DFT results

cobalt monogermanide [Pnma, orthorhombic] was studied in r²SCAN, where its net spin moment equals 0.00 μ_B/atom.
GaInO3 [R-3, rhombohedral] was studied in HSE06, where its net spin moment equals 0.00 μ_B/atom.
Within r²SCAN+rVV10, stannous phosphite [Cc, monoclinic] is found to have a net spin moment of 0.00 μ_B/atom.
Within r²SCAN, C2TaTi [P63/mmc, hexagonal] is found to have a net spin moment of 0.00 μ_B/atom.